Computed values

r2SCAN run on YRhPt in Imma, on the lattice of LaRhPt finished: phonon-limited resistivity at 300 K = 51.5 μΩ cm
PBEsol run on Ba2Ag2AsP in P-6m2 (remark: doubtful: it relaxed to a cell whose proportions differ from the given one's by over 8%) finished: calculated band gap = 0.06 eV
r2SCAN run on In4P3As in P3m1, +2.4% uniaxial strain along [0001] finished: volume = 26.8 Å³/atom
rVV10 run on Pt3Se4Te2 in P3m1, +1.6% uniaxial strain along [11-20] finished: volume = 23.3 Å³/atom
HSE12s run on In2PSb in C2/m finished: lowest optical phonon at the zone centre (negative if imaginary) = 73.50 cm⁻¹
PBEsol on HSE06 bands + SOC run on Sc2AlN3 in P-3m1 finished: electron mobility at 300 K (mean over directions) = 665.3 cm²/(V s), electron mobility at 300 K (in the basal plane) = 672.7 cm²/(V s), electron mobility at 300 K (along c) = 650.6 cm²/(V s), electron mobility at 300 K (in the strained plane, on average) = 672.7 cm²/(V s), electron mobility at 300 K (normal to the strained plane) = 650.6 cm²/(V s), hole mobility at 300 K (mean over directions) = 444.6 cm²/(V s)
HSE06 run on LaIrPt in Imma finished: density of states within about 0.2 eV of the Fermi level = 0.530 states/eV per atom
LDA run on Hf2PtH2 in I4/mmm finished: formation energy = -0.81 eV/atom